Simulation summary

According to DFT-PBEsol, BaTiO3 in the perovskite structure with 4 Bi and 4 Sc substituting for Ba and Ti, respectively, per 8 f.u. (monoclinic Cc, single special quasirandom structure at zero stress, pseudocubic axes a ≤ b ≤ c) (remark: the same calculation in PBEsol on the r2SCAN+rVV10 structure missed its lab check) has an ε_∞,aa of 5.78, an electronic dielectric constant ε_∞ along b of 5.78 and an ε_∞ (E ∥ c) of 5.37. According to RPBE on r2SCAN geometries, one impact of a neutral 25 eV Ne atom on dimerized Si(100) (2×1) with a single Br chemisorbed on every dimer atom (straight down the normal, aimed 0.93 Å off the Br atom sitting 2.1 Å above the top and 0.70 Å off the Si atom at the top, slab at 0 K) (remark: not checked against measurements; one trajectory, not a mean) has a net energy change of the relaxed slab plus any departed species at rest, relative to the pristine slab and the free projectile of 4.85 eV. At the transition-state theory on r2SCAN+rVV10 with PBEsol's prefactor level, a single Al atom adsorbed at a close-packed step of V(110) (remark: this method missed its lab check on barriers; the program warned about an electronic state) shows a hop-over (roll-over) step-descent rate per path at 25 °C of 9.3e-07 s⁻¹, a hop-over (roll-over) step-descent rate per path at 100 °C of 0.0057 s⁻¹, a hop-over (roll-over) step-descent rate per path at 250 °C of 120 s⁻¹ and a hop-over (roll-over) step-descent rate per path at 400 °C of 29000 s⁻¹. According to DFT-r2SCAN, a Ga monovacancy neighboring an O substitutional on P (V_{Ga}–O_{P}) in gallium phosphide (GaP) (defect charge of -2) (remark: such values missed their lab check, which had only other elements; one k-point can split like atoms by about 0.3 eV) has an initial-state E_B(defective) − E_B(pristine) for Ga 2p, averaged over 3 atoms 2.6 Å from the defect center of 0.13 eV, a P 2p XPS binding energy shift from the pristine host (initial-state approximation, one atom 2.9 Å away from the defect center) of -1.41 eV, an initial-state E_B(defective) − E_B(pristine) for P 2p, averaged over 2 atoms 3.0 Å from the defect center of -1.42 eV, an initial-state E_B(defective) − E_B(pristine) for Ga 2p, averaged over 6 atoms 4.0 Å from the defect center of -0.77 eV and an initial-state E_B(defective) − E_B(pristine) for P 2p, averaged over 3 atoms 4.6 Å from the defect center of -0.39 eV. At the PBEsol on r2SCAN geometries level, solute Mo atoms in nickel disilicide (NiSi2) (Fm-3m) (element-rich limits at μ_i = μ_i(pure element) or where a vacancy formation energy reaches zero, other compounds neglected) (remark: not checked against measurements; this route is in doubt) shows an equilibrium activation energy for diffusion by the interstitial mechanism, relative to its most stable site (Ni-rich limit) of 5.45 eV and an equilibrium activation energy for diffusion by the interstitial mechanism, relative to its most stable site (Si-rich limit) of 5.45 eV. According to DD-RSH-CAM, an Er substitutional on Li (Er_{Li}) in ferroelectric lithium niobate (R3c) (remark: a further charge may be stable) has a highest stable charge state of 2 e and a lowest value of q among the stable charge states of 0.00 e. According to r2SCAN with a full core hole, an O atom (neighbours Ga at 1.90 Å (which has 4 O), In at 2.11 Å (5 O), In at 2.21 Å (6 O), Zn at 2.25 Å (5 O); 3.72 Å from the defect) at an O vacancy (charge 0; the missing O was bonded to 2 In, 1 Ga and 1 Zn; nearest metals Ga at 2.2 Å, Zn at 2.2 Å, In at 2.3 Å, In at 2.6 Å and In at 3.0 Å) in a-InGaZnO (In:Ga:Zn = 2:1:1) (remark: such values missed their lab check; a learned potential made the glass; includes a lasting rearrangement of the glass) has a shift in the O K-edge absorption threshold with respect to the same atom without the defect of 0.38 eV and an E_centroid(with defect) − E_centroid(without defect) for the same atom's O K-edge absorption of -0.11 eV. According to harmonic transition-state theory on rev-vdW-DF2, the reaction Rh(EtCp)(chd)* + H* → Rh(chd)* + EtCpH* on Rh(211) (EtCpH: 1-ethylcyclopentadiene, chd: 1,3-cyclohexadiene) (remark: this method missed its lab check on barriers; the path may rise further; only an estimate, as no saddle converged) has a lg(k_rev/s⁻¹) at 300 °C, site-normalised, unit coverages of -21.8. According to DFT-r2SCAN, CdSe (P63mc) (wurtzite structure, in tension along [2-1-10], other stresses relaxed) has a lateral strain ε_lat parallel to [0001] at 23.1% axial extension of -7.6 %. At the DFT-r2SCAN level, chlorine diffusion along the CSL heterointerface of Rh(111) and O-terminated low-quartz SiO2(0001) (13:4 lattice match, 13.9° rotation, strains of -1.5% and -1.5% in SiO2) (remark: this method missed its lab check; an idealized interface; metastable, as the host can rebuild around the defect) shows an E(Cl interstitial or interstitialcy) − E(most stable Cl state there) of 0.89 eV. At the ωB97M-V//ωB97X-D3(BJ) level, an intermediate of the gas-phase ligand exchange Rh(C2H4)2(acac) + GeH4 → RhH(C2H4)2 + GeH3OC(CH3)(CHC(CH3)(O)) (singlet, whose only reacting bonds are the old Rh-O and the new Rh-H; acac: acetylacetonate) (remark: not checked against measurements) shows an enthalpy relative to the separated reactants at 298 K of -5.5 kJ mol⁻¹. At the r2SCAN+rVV10//rev-vdW-DF2 level, the reaction MoF6(g) + 2 NH3(g) → MoN(s) + 1/2 N2(g) + 6 HF(g) (remark: this method missed its lab check, putting depositions too far uphill) shows a ZPE-uncorrected reaction energy (electronic energies only) of 2.36 eV, a Gibbs reaction energy at 200 °C, all gases at 1 bar each of -0.12 eV, a Gibbs reaction energy at 300 °C, all gases at 1 bar each of -0.59 eV and a Gibbs reaction energy at 400 °C, all gases at 1 bar each of -1.05 eV.